gaseous PbOCl⁺, singlet, rearranged, cation of: chlorooxolead
functional: ωB97X-D3(BJ)
Hirshfeld charge on the Pb atom: 1.08 e
Hirshfeld charge on the O atom: -0.25 e
Hirshfeld charge on the Cl atom: 0.17 e